We ran RPBE//rev-vdW-DF2 on cyclo[CH(SiCl2)CHCHCHCH](ads) → cyclo[CH(SiCl)CHCHCHCH](ads) + Cl(ads) on Si/Ti-terminated TiSi2(131) (C54 structure, axes a < b < c) (remark: not checked against measurements) and found that its reaction energy relative to isolated adsorbed species, without coadsorbate interactions is -0.49 eV.